| Compound | System | Method | Remark | ¹⁷O NMR quadrupolar coupling parameter C_Q [MHz] | Quadrupolar asymmetry |
|---|---|---|---|---|---|
| a-InGaO (In:Ga = 1:1) | O atom (bonded to 3 In and 1 Ga; 3.41 Å from the defect) at an O vacancy holding two H (charge +2; as one H on metal and a hydroxyl; the missing O was bonded to 2 In and 2 Ga; nearest metals Ga at 2.0 Å, In at 2.3 Å, Ga at 2.3 Å, In at 3.0 Å and In at 3.3 Å) | DFT (r2SCAN) | such values missed their lab check; a learned potential made the glass | 2.24 | 0.64 |
| InGaZnO<sub>4</sub> in the amorphous state | O atom (bonded to 2 Ga and 1 Zn; 3.20 Å from the defect) at an O vacancy (charge +2; the missing O was bonded to 1 In and 2 Zn; nearest metals Zn at 2.0 Å, In at 2.2 Å, Zn at 2.4 Å, Ga at 2.7 Å and Ga at 2.7 Å) | DFT (r2SCAN) | such values missed their lab check; a learned potential made the glass | 5.78 | 0.41 |